Computed values

When Cs4IrSO3 (space group Cm, #8) is calculated with DFT-r2SCAN, the transverse speed of sound in a polycrystal is 1.299 km/s and the elastic Debye temperature is 141.0 K. We ran MACE-MPA-0 (machine-learned potential) on NiPdAu4Sn8 (space group C2/m, #12) and found that its transverse speed of sound in a polycrystal is 1.291 km/s and its elastic Debye temperature is 152.2 K. We ran DFT-PBEsol on SrAs2Se3S (space group P1, #1) and found that its transverse speed of sound in a polycrystal is 1.274 km/s and its elastic Debye temperature is 141.8 K. When Mg2Hg4SeS5 (space group P1, #1) is calculated with DFT-r2SCAN, the transverse speed of sound in a polycrystal is 1.641 km/s and the elastic Debye temperature is 187.4 K. When GeN3Br (space group P21/m, #11) is calculated with DFT-PBEsol, the transverse speed of sound in a polycrystal is 1.505 km/s and the elastic Debye temperature is 189.8 K. We ran MACE-MPA-0 (machine-learned potential) on MnCoFe3Ni3 (space group I4mm, #107) and found that its transverse speed of sound in a polycrystal is 2.904 km/s and its elastic Debye temperature is 427.8 K. When Ca2MnRe3O16 (space group Cm, #8) is calculated with PET-OMAD-S+D3(BJ) (machine-learned potential), the transverse speed of sound in a polycrystal is 1.753 km/s and the elastic Debye temperature is 234.8 K. We ran PET-OMat-S (machine-learned potential) on Mg6Te5Se (space group C2/m, #12) and found that its transverse speed of sound in a polycrystal is 2.647 km/s and its elastic Debye temperature is 295.7 K. We ran DFT-PBEsol on V6WO12 (space group R-3, #148) and found that its transverse speed of sound in a polycrystal is 3.570 km/s and its elastic Debye temperature is 556.7 K. We ran DFT-r2SCAN on BaSrUNiO6 (space group F-43m, #216) and found that its transverse speed of sound in a polycrystal is 2.790 km/s and its elastic Debye temperature is 384.9 K. We ran PET-OMat-S (machine-learned potential) on Ni5PdC2 (space group C2) and found that its transverse speed of sound in a polycrystal is 2.619 km/s and its elastic Debye temperature is 401.6 K. We ran DFT-PBEsol on CsRbPdS2 (space group Imm2, #44) and found that its transverse speed of sound in a polycrystal is 1.821 km/s and its elastic Debye temperature is 202.2 K. We ran DFT-r2SCAN on LiMgLa2Au4Zn4 (space group C2/m, #12) and found that its transverse speed of sound in a polycrystal is 1.221 km/s and its elastic Debye temperature is 151.6 K. We ran DFT-r2SCAN on ordered CsLiCd0.5Hg0.5Se2 (space group C222, #21) and found that its transverse speed of sound in a polycrystal is 1.662 km/s and its elastic Debye temperature is 179.0 K. When ordered Mg2Si0.5Ge0.5O4 (space group P3m1, #156) is calculated with SevenNet-0+D3(BJ) (machine-learned potential), the transverse speed of sound in a polycrystal is 4.202 km/s and the elastic Debye temperature is 630.2 K. When Ge5Si (space group P21/m, #11) is calculated with DFT-PBEsol, the transverse speed of sound in a polycrystal is 3.268 km/s and the elastic Debye temperature is 382.3 K.